First-principles data

Within r2SCAN, NbV2C (P63/mmc) is found to have a cell volume per atom of 13 Å³ per atom.
HoRbTe4 (P4/nbm) was studied in r2SCAN+U, where its cell volume per atom equals 36 Å³ per atom.